We ran transition-state theory on rev-vdW-DF2//r2SCAN+rVV10 on the reaction O-[C5H10F3Si]* + Ru(EtCp)2 → O-Ru(EtCp)* + [C5H10F3Si]EtCp (Ru(EtCp)2 = bis(ethylcyclopentadienyl)ruthenium) at a full inhibitor layer of (dimethylamino)dimethyl(3,3,3-trifluoropropyl)silane (bound by SiMe2(C2H4CF3)(NMe2) + H* → SiC5H10F3* + C2H7N; 2.1 per nm²), less one molecule per cell, on amorphous SiO₂ with 4.1 OH/nm² (at a gas pressure of 10 Pa, in a 1.45 nm² simulation cell) (remark: not checked against measurements; a higher saddle may lie on the way; an unconfirmed saddle; one patch of a glass that a learned potential made; the slab has a lower form; with estimated vibrations) and found that its log10 k_fwd (k_fwd in s⁻¹, adsorbed reactant) at 250 °C is -25.3. When the reaction O-H* + Ru(EtCp)2 → O-Ru(EtCp)* + EtCpH (Ru(EtCp)2 = bis(ethylcyclopentadienyl)ruthenium) at a full inhibitor layer of (dimethylamino)trimethylsilane (bound by SiMe3(NMe2) + H* → SiC3H9* + C2H7N; 2.7 per nm²), less one molecule per cell, on Mo native oxide, modeled as a-MoO₃ with 4.1 OH/nm² (at a gas pressure of 10 Pa, in a 1.46 nm² simulation cell) is calculated with transition-state theory on optB88-vdW//r2SCAN+rVV10 (remark: not checked against measurements; a lower path may exist; from a constrained structure, not a true saddle; one patch of a glass that a learned potential made; with estimated vibrations), the Ea(from adsorbed state, 250 °C) in the Arrhenius rate law is 2.31 eV, the log10 k_fwd (k_fwd in s⁻¹, adsorbed reactant) at 250 °C is -9.0, the decadic logarithm of the reverse reaction rate constant, k in s⁻¹, at 250 °C is 0.4 and the log10 of the reaction probability at 250 °C is -13.8. When the reaction Cu(dmap)2 → C10H23CuN2O2* + H* (by C-H scission, with the H going to the surface's N; Cu(dmap)2 = bis(1-dimethylamino-2-propoxo)copper) on bare TiN(100) (1.78 nm² cell) is calculated with r2SCAN+rVV10, the dTS(H–N) of the bond formed in the reaction is 1.20 Å, the dTS(C–H) of the bond cleaved in the reaction is 1.57 Å and the lower bound on the imaginary frequency along the reaction coordinate at the transition state is 879 cm^-1. When MoCl5 adsorbed on a full inhibitor layer of butanethiol (bound by BuSH + F* → C4H9S* + HF; 4.2 per nm²) on amorphous HfO2 with 6.7 F per nm² (1.19 nm² cell, gas at 10 Pa) is calculated with transition-state theory on optB88-vdW//r2SCAN+rVV10 (remark: not checked against measurements; one patch of a glass that a learned potential made; the slab has a lower form; with estimated vibrations), the log₁₀ of the equilibrium fractional surface coverage of the undissociated molecule at 400 °C, reactions excluded is -6.4. We ran rev-vdW-DF2//r2SCAN+rVV10 on the reaction NiCp2 → C10H9Ni* + H* (by C-H scission; NiCp2 = bis(cyclopentadienyl)nickel) at a full inhibitor layer of aniline (bound by aniline → C6H6N* + ½ H2; 5.4 per nm²), less one molecule per cell, on Cu (111), bare (slab cell with a surface area of 1.48 nm²) (remark: not checked against measurements) and found that its ΔETS (vs. separated reactants) is 2.46 eV, its ETS − EIS, with the adsorbed state as initial state (IS) is 2.98 eV, its transition-state energy difference between the inhibited and uninhibited surfaces (inhibited − uninhibited, each at its best site) is 2.34 eV and its reaction energy with the products still adsorbed, referenced to the separated reactants is 2.00 eV. We ran r2SCAN+rVV10 on the reaction [C2H3O2]* + CoCp2 → C5H5* + [C2H3O2]Co(C5H5)* (CoCp2 = bis(cyclopentadienyl)cobalt) at a full inhibitor layer of acetic acid (bound by AcOH → C2H3O2* + ½ H2; 6.8 per nm²), less one molecule per cell, on Co (0001), bare (slab cell with a surface area of 1.47 nm²) (remark: not checked against measurements; an unconfirmed saddle; its electronic state is in doubt) and found that its ETS − EIS, with the adsorbed state as initial state (IS) is 1.08 eV. When the reaction Ru(C6H6)(chd·H)* + H2 → RuH(C6H6)* + chd·H2 on amorphous WO3 with 4.1 OH per nm² (a model of tungsten's native oxide), carrying the product of O-H* + Ru(C6H6)(chd) → O-Ru(C6H6)(chd·H)* (1.46 nm² cell) is calculated with r2SCAN+rVV10 (remark: one patch of a glass that a learned potential made), the product-state length of the newly formed Ru–H bond is 1.59 Å. When the reaction HfCl4 → HfCl3* + Cl* at a full inhibitor layer of (dimethylamino)dimethyl(octyl)silane (bound by SiMe2(nOct)(NMe2) → SiC12H28N* + ½ H2; 1.9 per nm²), less one molecule per cell, on bare Ru(0001) (1.57 nm² cell, gas at 10 Pa) is calculated with transition-state theory on optB88-vdW//r2SCAN+rVV10 (remark: not checked against measurements; from a constrained structure, not a true saddle; the inhibitors move aside, over an unknown barrier; the rate leaves out the wait in a deeper state, so may be far too fast; the reference layer relaxed to a lower form; the top may be a constrained point on the way into the layer; with estimated vibrations), the decadic logarithm of the reverse reaction rate constant, k in s⁻¹, at 250 °C is -2.0 and the log10 of the reaction probability at 250 °C is 0.0. When the reaction Al(iBu)3 → C12H26Al* + H* (by C-H scission; Al(iBu)3 = triisobutylaluminium) at a full inhibitor layer of butanethiol (bound by BuSH → C4H9S* + ½ H2; 6.1 per nm²), less one molecule per cell, on bare W(110) (1.48 nm² cell, gas at 10 Pa) is calculated with transition-state theory on optB88-vdW//r2SCAN+rVV10 (remark: not checked against measurements; an unconfirmed saddle; assumes that the H is carried off; the reference layer relaxed to a lower form; with estimated vibrations), the log10(net TOF / s⁻¹) at 150 °C, without competing reactions is -5.3, the log10(net TOF / s⁻¹) at 250 °C, without competing reactions is -5.0 and the log10(net TOF / s⁻¹) at 350 °C, without competing reactions is -4.8. We ran transition-state theory on rev-vdW-DF2//r2SCAN+rVV10 on the reaction O-H* + Ru(dmbd)(CO)3 → O-Ru(CO)3(dmbd·H)* (Ru(dmbd)(CO)3 = tricarbonyl(2,3-dimethylbutadiene)ruthenium) on hydroxylated rutile-type SnO₂(110) with 4.7 μ1-OH and 4.7 μ2-OH per nm² (at a gas pressure of 10 Pa, in a 1.29 nm² simulation cell) (remark: this method missed its lab check on sticking probabilities; other bonds change too; sensitive to the slab's thickness; the saddle may be that of another motion; with estimated vibrations) and found that its Ea(from adsorbed state, 250 °C) in the Arrhenius rate law is 1.18 eV, its log10 k_fwd (k_fwd in s⁻¹, adsorbed reactant) at 250 °C is 0.5, its decadic logarithm of the reverse reaction rate constant, k in s⁻¹, at 250 °C is 4.7 and its log10 of the site-normalised forward rate (s⁻¹) at 250 °C, reverse step neglected is -8.9. When the reaction Si-H* + Ru(tmm)(CO)3 → Si-Ru(CO)3(tmm·H)* (Ru(tmm)(CO)3 = tricarbonyl(trimethylenemethane)ruthenium) on (0001) face of 4H-SiC with a single hydrogen atom on every outermost silicon (slab cell with a surface area of 0.98 nm²) is calculated with optB88-vdW//r2SCAN+rVV10 (remark: not checked against measurements; on the hexagonally stacked one of this polytype's two terraces), the reaction energy with the products still adsorbed, referenced to the separated reactants is -0.11 eV. We ran r2SCAN+rVV10 on the reaction O-H* + MoCp2H2 → O-MoH2(C5H5)* + CpH (MoCp2H2 = bis(cyclopentadienyl)dihydridomolybdenum) on amorphous Ta₂O₅ with 4.7 OH/nm² (slab cell with a surface area of 1.27 nm²) (remark: not checked against measurements; one patch of a glass that a learned potential made; the slab has a lower form) and found that its reaction energy with the products still adsorbed, referenced to the separated reactants is -0.34 eV, its reaction energy between isolated reactants and isolated products is 1.04 eV, its ΔE, separated reactants → separated products, annealed surface is 0.94 eV and its energy cost of desorbing the volatile by-product is 1.38 eV. When the reaction C8H20NSi* → CH2* + C7H18NSi* at a full inhibitor layer of butyl(dimethylamino)dimethylsilane (bound by SiMe2(nBu)(NMe2) → SiC8H20N* + ½ H2; 2.0 per nm²) on bare Mo(110) (1.54 nm² cell) is calculated with transition-state theory on rev-vdW-DF2//r2SCAN+rVV10 (remark: r2SCAN+rVV10 missed its lab check on layers' densities and losses; an unconfirmed saddle; the products may lie far above their lowest places; with estimated vibrations), the decadic logarithm of the reverse reaction rate constant, k in s⁻¹, at 250 °C is 8.4. We ran transition-state theory on optB88-vdW//r2SCAN+rVV10 on H2O adsorbed on a full inhibitor layer of 3-hexyne (bound by hexyne + H* → C6H11*; 2.8 per nm²) on OH-covered wurtzite CoO(0001) (5.7 bridging OH/nm²) as a model for the native oxide on Co (at a gas pressure of 10 Pa, in a 1.40 nm² simulation cell) (remark: r2SCAN+rVV10 missed its lab check on layers' densities and losses; includes a rearrangement of the surface; this method nearly closes the oxide's gap) and found that its log₁₀ of the equilibrium fractional surface coverage of the undissociated molecule at 250 °C, reactions excluded is -5.7. We ran transition-state theory on HSE06-D3(BJ)//r2SCAN+rVV10 on the reaction O-H* + HfCl4 → O-HfCl3* + HCl at a full inhibitor layer of butanethiol (bound by BuSH + OH* → C4H9S* + H2O; 5.5 per nm²), less one molecule per cell, on wurtzite-phase ZnO(0001) hydroxylated to a coverage of 5.6 bridge-bonded OH per nm² (at a gas pressure of 10 Pa, in a 1.44 nm² simulation cell) (remark: not checked against measurements; from a constrained structure, not a true saddle; the polar slab has an unscreened field; the top may be a constrained point on the way into the layer; with estimated vibrations) and found that its Ea(from adsorbed state, 250 °C) in the Arrhenius rate law is 0.73 eV, its log10 k_fwd (k_fwd in s⁻¹, adsorbed reactant) at 250 °C is 6.1 and its log10 of the reaction probability at 250 °C is -2.6. When the reaction Cl* + Hf(NMe2)4 → NMe2* + HfCl(NMe2)3 (Hf(NMe2)4 = tetrakis(dimethylamido)hafnium) on β-Si₃N₄(0001) surface with 6.0 Cl atoms and 6.0 NH groups per nm² (slab cell with a surface area of 1.50 nm²) is calculated with r2SCAN+rVV10 (remark: this method missed its lab check on barriers), the ETS − EIS, with the adsorbed state as initial state (IS) is 2.00 eV and the ΔETS (vs. separated reactants) is 1.39 eV. We ran RPBE//r2SCAN+rVV10 on the reaction Hf(MeCp)2Me(OMe) → C14H19HfO* + H* (by C-H scission; Hf(MeCp)2Me(OMe) = methoxo(methyl)bis(methylcyclopentadienyl)hafnium) on bare C54-phase TiSi₂(001) (slab cell with a surface area of 1.57 nm²) (remark: not checked against measurements; the slab has a lower form) and found that its reaction energy with the products still adsorbed, referenced to the separated reactants is 0.89 eV. When the reaction MoO2Cl2 → MoO2Cl* + Cl* at a full inhibitor layer of butanethiol (bound by BuSH + OH* → C4H9S* + H2O; 5.8 per nm²) on hydroxylated hexagonal La2O3(0001), with 10.0 OH per nm² (1.20 nm² cell, gas at 10 Pa) is calculated with transition-state theory on HSE06-D3(BJ)//r2SCAN+rVV10 (remark: not checked against measurements; from a constrained structure, not a true saddle; includes a rearrangement of the surface; other bonds change too; the product can fall back, so it assumes a further step that takes 1 s; the slab has a lower form; the surface has many forms, and lower ones may exist; with estimated vibrations), the log10(net TOF / s⁻¹) at 250 °C, without competing reactions is -23.5, the log10(net TOF / s⁻¹) at 400 °C, without competing reactions is -21.5 and the log10(net TOF / s⁻¹) at 550 °C, without competing reactions is -20.2. When the reaction Ru(dmbd)(CO)3 → C9H9O3Ru* + H* (by C-H scission, on the surface's metal atoms; Ru(dmbd)(CO)3 = tricarbonyl(2,3-dimethylbutadiene)ruthenium) on clean c-TaN(100), distorted (slab cell with a surface area of 1.54 nm²) is calculated with RPBE//r2SCAN+rVV10 (remark: r2SCAN+rVV10 missed its lab check on barriers; a structure isn't fully relaxed; its electronic state is in doubt; other bonds change too; the ideal slab's distortion is peculiar to this cell), the ΔETS (vs. separated reactants) is 0.48 eV. We ran rev-vdW-DF2//r2SCAN+rVV10 on the reaction Si-H* + MoCl5 → Si-Cl* + MoHCl4 on Si(100)-2×1 fully covered by H–Si–Si–NH₂ dimers with the same orientation along the row (slab cell with a surface area of 1.18 nm²) (remark: r2SCAN+rVV10 missed its lab check on barriers; includes a rearrangement of the surface; the adsorbed molecule has a nearly broken bond) and found that its ETS − EIS, with the adsorbed state as initial state (IS) is 1.22 eV. When the reaction Ru(dmpd)* + H2 → RuH(dmpd)* + H* (with that H on an atom that held the fragment) on amorphous TiO₂ with 4.1 OH/nm² after O-H* + Ru(dmpd)2 → O-Ru(dmpd)* + Hdmpd (at a gas pressure of 10 Pa, in a 1.46 nm² simulation cell) is calculated with transition-state theory on r2SCAN+rVV10 (remark: not checked against measurements; one patch of a glass that a learned potential made; the precursor's own reaction is doubtful), the Ea(from adsorbed state, 250 °C) in the Arrhenius rate law is 0.51 eV, the log10 of the frequency factor for reaction of the adsorbed molecule in s⁻¹ at 250 °C is 12.7, the log10 k_fwd (k_fwd in s⁻¹, adsorbed reactant) at 250 °C is 7.8, the decadic logarithm of the reverse reaction rate constant, k in s⁻¹, at 250 °C is 6.8 and the log10 of the site-normalised forward rate (s⁻¹) at 250 °C, reverse step neglected is 1.2. We ran transition-state theory on optB88-vdW//r2SCAN+rVV10 on the reaction Ru(acac)2(CO)2 → Ru(acac)(CO)2* + acac* (Ru(acac)2(CO)2 = bis(acetylacetonato)dicarbonylruthenium) on bare Pt(111) (1.67 nm² cell, gas at 10 Pa) (remark: r2SCAN+rVV10 missed its lab check on sticking probabilities; a higher saddle may lie on the way; its electronic state is in doubt; the adsorbed molecule has a nearly broken bond; the saddle may be that of another motion; with estimated vibrations) and found that its log10 k_fwd (k_fwd in s⁻¹, adsorbed reactant) at 250 °C is 4.9.